formula, space group, system, method, remark, hafnium-177 hyperfine interaction tensor eigenvalue closest to zero [MHz], intermediate-magnitude principal value of the ¹⁷⁷Hf hyperfine tensor [MHz], hafnium-177 hyperfine interaction tensor eigenvalue farthest from zero [MHz]
HfZrO4, Pc, "C on O's site next to a vacancy of O, polar orthorhombic phase, Hf and Zr in alternate (001) planes, charge -1, spin 1/2, on the O site with 1 Hf and 2 Zr at a mean 2.11 Å and the O site with 2 Hf and 2 Zr at a mean 2.19 Å, about C1 symmetry, nucleus: Hf with 6 O at 2.09 to 2.29 Å and 1 C at 2.15 Å, 6.35 Å from the atom with the most spin", HSE06 hybrid DFT, this charge is never the stable one; the isotropic part lacks core polarization, 38.7, 39.8, 43.6